Computed values

## Si2=N• dangling bond near the Si₂N₂O/Si(001) interface, 0.9 Å into the amorphous Si2N2O from interface 1, total charge 0, reaction: N-H → bare N + H in a nearby bond
RPBE results
remark: one path at one site in one model; the bonds that change differ from those named; not checked against measurements
energy of the initial state relative to the neutral passivated site alone: 0.27 eV
energy of the transition state relative to the neutral passivated site alone: 2.57 eV
energy of the final state relative to the neutral passivated site alone: 0.82 eV